Computed values

reduced-density amorphous InGaZnO₄ (ρ = 4.75 g cm⁻³), Zn atom (bonded to 4 O; 2.58 Å from the defect) at interstitial H (charge +1; as a hydroxyl; nearest metals Zn at 2.5 Å, Ga at 2.6 Å, Zn at 2.6 Å, In at 2.6 Å and In at 2.8 Å)
functional: DFT (r2SCAN)
remark: not checked against measurements; a learned potential made the glass; without the cell's charged background, about 0.2 eV higher per unit of positive charge; with the core hole its sign may differ
initial-state Zn 1s core-level binding energy shift relative to the Zn average in the defect-free film: 0.17 eV
ΔEB(Zn 1s, initial state) with respect to the same site in the defect-free cell: 0.37 eV